Computed values

formula	symmetry	method	result
Li2CeTeO6	R-3	DFT-r2SCAN	electrons per atom (filled shells, Te 5p) 1.2; band centre from the valence band top (filled shells, Te 5p) -4.76 eV; electrons per atom (filled shells, O 2p) 4.9; band centre from the valence band top (filled shells, O 2p) -1.83 eV
La2Rh9B6	P6/mmm	DFT-r2SCAN	formation energy -0.71 eV/atom
Tl3Cu2F7	I4/mmm	r²SCAN+U	nearest neighbours (Cu–F) 1.87 Å; nearest neighbours (Tl–F) 2.83 Å
LaRhCuGaSn	P4/nmm	DFT-r2SCAN	states at the Fermi level per eV per atom of its element (Sn 5s) 0.038; states at the Fermi level per eV per atom of its element (Sn 5p) 0.35
RbAuH3	I4/mmm	r²SCAN + spin-orbit coupling	valence spin splitting 0.00 meV; valence spin splitting coefficient α 0.00 eV Å; conduction spin splitting 0.00 meV; conduction spin splitting coefficient α 0.00 eV Å
CaRuF6	P312	r²SCAN shifted to the HSE06 gap	refractive index at 589 nm (across c) 1.59; refractive index at 589 nm (along c) 1.62
Ca<sub>3</sub>Rh(CN)<sub>3</sub>	P6<sub>3</sub>/m	DFT-r2SCAN	hole mass (in the ab plane) 2.8 m_e; hole mass (along c) 4.2 m_e
C<sub>6</sub>H<sub>20</sub>N<sub>2</sub>S<sub>6</sub>	P2/c	r²SCAN+rVV10 shifted to the HSE06 gap	onset of direct absorption at 1 per μm 2.88 eV; computed onset above band gap 0.02 eV; onset of direct absorption at 10 per μm 3.05 eV; direct absorption at 589 nm 0.00 per μm; efficiency of an ideal solar cell 0.5 μm thick by direct absorption 5.9 %